First-principles data

At the r2SCAN level, a Ga atom (bonded to 4 O; 3.97 Å from the defect) at an O vacancy (charge 0; the missing O was bonded to 1 Ga and 3 Zn; nearest metals Ga at 1.6 Å, Zn at 1.7 Å, Zn at 2.5 Å, Zn at 2.6 Å and Zn at 3.7 Å) in a-InGaZnO$_{4}$ at a low density of 5.24 g/cm³ (remark: such values missed their lab check; a learned potential made the glass) shows a C_Q(⁷¹Ga) of -12.0 MHz and an EFG tensor asymmetry of 0.66. According to HISS + transition-state theory with a kT/h prefactor, V_O defect in the interface region of a-Al$_{2}$O$_{3}$ on a-SiO$_{2}$ (0.9 Å into the amorphous SiO2 from interface 1, total charge 0, reaction: Si-Si + H2 → Si-H + H-Si) (remark: one path at one site in one model; not checked against measurements) has a lg(k$_{f}$/s⁻¹), ZPE-corrected, at 125 °C of -24.0, a lg(k$_{f}$/s⁻¹), ZPE-corrected, at 400 °C of -8.7, a log10 k$_{r}$ (s⁻¹, ZPE-corrected, T = 125 °C) of -11.3 and a log10 k$_{r}$ (s⁻¹, ZPE-corrected, T = 400 °C) of -1.2. According to B3LYP-D4/C-PCM with 12 explicit outer waters, [BiCl$_{5}$(H$_{2}$O)]2- (solvent: water) (octahedral, singlet) (remark: a species may have a lower form) has a ⟨d(Bi–Cl)⟩ of 2.763 Å, a ⟨r(Bi–OH2)⟩ of 2.515 Å, a number of H-bonds donated to outer-shell waters of 2 and a H-bond count with outer waters (solute as acceptor) of 10. At the transition-state theory on ωB97M-V//r2SCAN+rVV10 level, Mo(CO)6 adsorbed on a full inhibitor layer of acetic acid (bound by AcOH + OH* → C2H3O2* + H2O; 5.4 per nm²) on amorphous Al2O3 with 7.2 OH per nm² (1.11 nm² cell, gas at 10 Pa) (remark: not checked against measurements; one patch of a glass that a learned potential made; the reference layer relaxed to a lower form; the slab has a lower form; with estimated vibrations) shows a log10 θ$_{mol}$,eq (fractional, non-reactive) at 250 °C of -7.2. According to HSE06, B on Ge's site next to interstitial F in diamond-cubic Ge (Fd-3m) (in its lowest form at each charge) has a relaxation volume of the defect with charge 0 of -2.5 Å^3, a formation energy sensitivity to equibiaxial tensile strain in the (001) plane for the defect with charge 0, ∂E$_{form}$/∂ε of 15 meV/%, a strain derivative of the defect formation energy for uniaxial stress along [110] (tensile strain positive), charge state 0, minimum over defect orientations of -38 meV/% and a dE_f/dε for uniaxial stress ∥ [110] (ε > 0 in tension, q = 0, max. over orientations) of 52 meV/%. According to CCSD(T)//ωB97X-D3(BJ), electron-impact ion-pair formation from gas-phase SnF(NH$_{2}$)$_{2}$ yielding SnF(NH$_{2}$)⁺ and NH$_{2}$⁻ (remark: not checked against measurements) has a thermochemical threshold E$_{th}$(0 K) of 9.50 eV. According to RPBE//r2SCAN+rVV10, the removal of one surface atom as AlBr(g) on initially clean Al(111) after adsorption of 1.2 Br atoms per nm² (0.83 nm² cell) (remark: not checked against measurements; an upper bound) has an energy required for removal at the least strongly held site found, any ligands being taken from the surface of 1.92 eV. At the transition-state theory on r2SCAN+rVV10 level, the reaction Hf(NMe2)4 → C8H23HfN4* + H* (by C-H scission; Hf(NMe2)4 = tetrakis(dimethylamido)hafnium) at a full inhibitor layer of aniline (bound by aniline → C6H6N* + H*; 4.5 per nm²), less one molecule per cell, on bare C54-TiSi2(001) (1.57 nm² cell, gas at 10 Pa) (remark: not checked against measurements; other bonds change too; the inhibitors move aside, over an unknown barrier; the slab has a lower form; with estimated vibrations) shows a log10 of the pre-exponential factor for the reaction from the adsorbed state in s⁻¹ at 250 °C of 8.1 and a log10 of the forward rate constant from the adsorbed state (s⁻¹) at 250 °C of -11.5. According to rev-vdW-DF2, Al(CH$_{3}$CH(CH$_{3}$)O)Cl$_{2}$ adsorbed on Al-terminated Al$_{3}$Ti(110) has a d(Al_ads–Ti_surf), shortest of 2.74 Å, a nearest-neighbor distance from adsorbate Al to surface Al of 2.82 Å, a d(O_ads–Al_surf), shortest of 1.88 Å, a d(Cl_ads–Al_surf), shortest of 2.40 Å, an internal C-C bond length of the adsorbate of 1.52 Å and a r(Al–O) within the adsorbate of 1.86 Å. According to rev-vdW-DF2, loss of a C atom from CH$_{2}$CC* to the Ru(0001) surface, leaving CH$_{2}$C* + C* (remark: not checked against measurements) has a reaction energy E$_{rxn}$, non-interacting separate adsorbates of -0.57 eV. At the PBEsol on HSE06 geometries level, boron on the silicon site in sinoite (disilicon dinitride oxide) (charge +1, spin 1, about C1 symmetry, nucleus: N with 1 B at 1.63 Å and 2 Si at 1.82 Å, with the most spin) shows an isotropic part of the nitrogen-14 hyperfine tensor of 8.56 MHz, a ¹⁴N anisotropic hyperfine constant b (A∥ = a + 2b) of 13.2 MHz, a ¹⁴N NQCC of 1.81 MHz and a local spin population from Voronoi analysis of 0.566 electrons. At the r2SCAN molecular dynamics level, the recoil ejection of NH from the surface of β-Si$_{3}$N$_{4}$(0001) surface with 6.0 OH/nm² and 6.0 NH/nm² (kick along the outward normal to the group NH as a whole, which has 2 N-Si bonds to the surface and whose N lies 1.35 Å below the highest atom, 1.50 nm² cell at 0 K, one trajectory after a recoil of 11.47 eV) shows a peak restoring force on the NH group of 6.19 eV/Å, an outward normal displacement Δz of NH at the force maximum of 0.8 Å, a NH exit angle relative to the normal as it clears the surface of 24 deg, a lateral center-of-mass kinetic energy of NH upon detachment from the surface of 0.13 eV, an internal kinetic energy E$_{kin}$,int of NH on clearing the surface of 0.01 eV and a total kinetic energy of the slab atoms at the moment the NH comes clear of 2.84 eV. According to harmonic transition-state theory on RPBE//rev-vdW-DF2, splitting of chemisorbed MoO$_{2}$Br into adsorbed MoO$_{2}$ and a bromine adatom on Si-terminated MoSi$_{2}$(112) with the tetragonal structure (remark: the surface itself rearranges) has a log10(k$_{f}$/s⁻¹) at 200 °C of 10.3, a log10(k$_{f}$/s⁻¹) at 300 °C of 10.7 and a log10(k$_{f}$/s⁻¹) at 400 °C of 10.9. At the ωB97M-V//ωB97X-D3(BJ) level, gaseous HSCHCH2SH (remark: not checked against measurements) shows an adiabatic IE with rearrangement upon ionization of 6.87 eV. At the rev-vdW-DF2 level, 1H-TaS$_{2}$ monolayer, free-standing, with one top-side S point vacancy and one Pt atom (where it lands from above, in a periodic sheet of 47 atoms) shows a work function on the side with the atom of 5.92 eV. At the B3LYP-D4/C-PCM level, Si–Cl bond cleavage in Si(OH)$_{3}$-Cl by OH⁻ in aqueous solution (3 further explicit waters, etchant at 1 mol/L, direct path with no adduct) (remark: this method missed its lab check) shows a G(top) − G(bottom) at 25 °C for the two points that set the ωB97M-V barrier of 55.0 kJ mol⁻¹. According to PBEsol on rescaled r2SCAN geometries, a free-standing 1.11 nm thick (111) film of Ir (Fm-3m) (5 atomic layers, with 7.8 Cl atoms/nm² adsorbed in an ordered layer on the top face, 300 K, current along [1-21]) (remark: not checked against measurements; the adsorbed atoms are so close that they probably repel and overlap) has a ballistic conductance per unit width at E − E$_{F}$ = -0.2 eV of 21.9 G₀/nm, a ballistic conductance per unit width at E − E$_{F}$ = -0.1 eV of 22.6 G₀/nm, a ballistic conductance per unit width at E − E$_{F}$ = +0.1 eV of 20.4 G₀/nm and a ballistic conductance per unit width at E − E$_{F}$ = +0.2 eV of 21.1 G₀/nm. At the HSE06 + Boltzmann transport with a constant mean free path level, MnP-type zirconium monotelluride (Pnma) (r2SCAN structure, axes b < c < a) (remark: the same calculation in r2SCAN missed its lab check) shows a 1/(e·abs(mean R$_{H}$)) at 295 K of 0.476 ×10²² cm⁻³ and a ratio of Hall mobility to mean free path (in nm) at 295 K of 2.86 cm²/Vs. According to RPBE//rev-vdW-DF2, CCCC(a) → 2 C2(a) over Rh(111) (remark: not checked against measurements) has a reaction energy E$_{rxn}$, non-interacting separate adsorbates of 0.16 eV. According to ωB97X-D3(BJ), gaseous AsI2 (name: arsenic diiodide) has an As–I interatomic distance (central atom to ligand) of 2.489 Å and an I–As–I angle of 101 deg. At the PBE0-D3(BJ)//ωB97X-D3(BJ) level, gaseous AsClBr (name: bromochloroarsenic) (remark: not checked against measurements; a ground state's spin is unsure) shows an adiabatic electron affinity (AEA) of 1.73 eV and a vertical detachment energy (VDE) of the anion of 1.86 eV. According to r2SCAN, an O atom (bonded to 2 In, 1 Ga and 1 Zn; 3.61 Å from the defect) at an O vacancy holding one H (charge +1; as H on metal; the missing O was bonded to 1 In, 1 Ga and 2 Zn; nearest metals Zn at 1.8 Å, Zn at 2.1 Å, In at 2.5 Å, Ga at 2.9 Å and Zn at 3.4 Å) in amorphous multicomponent oxide with In, Ga and Zn cations in a mole ratio of 4:2:3 (remark: such values missed their lab check; a learned potential made the glass) has a C_Q(¹⁷O) of -2.60 MHz and an EFG tensor asymmetry of 0.87. According to r2SCAN+rVV10 on rescaled rev-vdW-DF2 geometries, one Ag-for-Si substitution 4.5 Å deep in IrSi(011) with Si termination (axes b < a < c) (remark: the same calculation in rev-vdW-DF2 missed its lab check on pure metals; a whole plane shifted sideways, so it may depend on the slab's size) has an Ag_Si defect formation energy with chemical potentials from solid Ag and solid Si of 3.87 eV. At the PBE0-D3(BJ)//ωB97X-D3(BJ) level, the gas-phase dissociative electron attachment e⁻ + TaCl4(NC4H8) → TaCl4⁻ + NC4H8 (ligand: pyrrolidino) (remark: not checked against measurements; a ground state's spin is unsure) shows a thermochemical threshold E$_{th}$(0 K) of 1.46 eV. According to DD-r2SCAN, Te on O's site in monoclinic HfO2 (P21/c) (in its lowest form at each charge) (remark: not checked against measurements) has a relaxation volume of the defect with charge 0 of 12.6 Å^3, a formation energy sensitivity to equibiaxial tensile strain in the (001) plane for the defect with charge 0, ∂E$_{form}$/∂ε of -493 meV/% and a strain coefficient of the formation energy for uniaxial stress along [100], tension positive, charge state q = 0 of -82 meV/%. According to PBEsol, S substituting for Mo at the coincidence interface of tetragonal MoSi2(110) with N-terminated wurtzite AlN(000-1) (one solute atom per 0.71 nm², matched at 4:9 surface cells, rotated by 0.1°, AlN strained by -2.8% and -3.1%) (remark: not checked against measurements; an idealized interface, with no sites tried inside the AlN; the solute relaxes over 1 Å off that site) has a lowest segregation energy, referenced to a substitutional site in bulk MoSi$_{2}$ (negative values favour segregation) of -3.47 eV. According to ωB97X-D3(BJ), gaseous GeBrI2 (name: bromodiiodogermyl radical) has an interatomic distance d(Ge-Br) of 2.299 Å, a Ge–I interatomic distance (central atom to ligand) of 2.490 Å, a smallest bromine–germanium–iodine angle of 108 deg, a largest Br–Ge–I bond angle of 109 deg and an I–Ge–I angle of 110 deg. At the harmonic transition-state theory on optB88-vdW//rev-vdW-DF2 level, SiOC(CH$_{3}$)(CHC(CH$_{3}$)(O))_ad → acac_ad + Si_ad on molybdenum (110) (acac: acetylacetonate) (remark: the same calculation in rev-vdW-DF2 missed its lab check on barriers; the saddle has no imaginary mode on a rigid slab) shows a log10(k$_{f}$/s⁻¹) at 200 °C of 13.0, a log10(k$_{f}$/s⁻¹) at 300 °C of 13.1, a log10(k$_{f}$/s⁻¹) at 400 °C of 13.1 and a 300 °C reverse rate constant per site at unit coverages, log10(k/s⁻¹) of 4.1. According to rev-vdW-DF2, the elementary step SiH$_{2}$Cl* + * → SiH$_{2}$* + Cl* on CoSi$_{2}$(111) with Si termination (remark: not checked against measurements) has a reaction energy E$_{rxn}$, non-interacting separate adsorbates of 0.02 eV. According to PBE0-D3(BJ)/SMD//B3LYP-D4, the aqueous cleavage of the Si-N bond of Si(CH3)2(NH2)-NHSiH3 (a cluster model of SiCN) by OH⁻ (3 further explicit waters, etchant at 1 mol/L, associative path) (remark: this method missed its lab check; ωB97M-V's Si-N barriers are far below those from measured etch rates) has a free energy of activation ΔG$_{act}$ (25 °C, max. rise from reactants or any prior minimum) of 84.2 kJ mol⁻¹ and a log10 of the pseudo-first-order Eyring rate constant per bond in s⁻¹ at 25 °C and 1 mol/L etchant of -2.0. At the optB88-vdW//rev-vdW-DF2 level, the reaction Ni(CH2CHCH2)(Cp)* → Ni(CH2CCH2)(Cp)* + H* on Ni-terminated δ-Ni2Si(100) (axes b < a < c) (remark: this method puts whole depositions too far uphill) shows a reaction energy E$_{rxn}$, non-interacting separate adsorbates of 0.51 eV. According to r2SCAN, an O atom (bonded to 2 In and 1 Ga; 3.38 Å from the defect) at interstitial H (charge -1; as H on metal; nearest metals In at 1.9 Å, In at 1.9 Å, In at 2.9 Å, Zn at 3.3 Å and Ga at 3.4 Å) in amorphous In-Ga-Zn oxide (In:Ga:Zn = 2:1:1) (remark: such values missed their lab check; a learned potential made the glass; usually not the lowest form at this charge) has a C_Q(¹⁷O) of 3.22 MHz and an EFG tensor asymmetry of 0.49.